With CCSD(T)//ωB97X-D3(BJ), we obtain for gaseous [LiBr]2 (name: lithium bromide dimer) (remark: not checked against measurements) a first vertical ionization energy of 10.14 eV, an ionization energy (adiabatic) of 9.00 eV, an electron affinity at the fixed neutral geometry of 0.12 eV, an adiabatic electron affinity including structural rearrangement of the anion of 0.24 eV and a VDE of the rearranged anion of 1.45 eV.
With rev-vdW-DF2, we obtain for *CH$_3$C → *CH$_2$C + *H on TaSi$_2$(10$\bar{1}$2) (Si-terminated) (remark: not checked against measurements) a reaction energy relative to isolated adsorbed species, without coadsorbate interactions of 0.12 eV.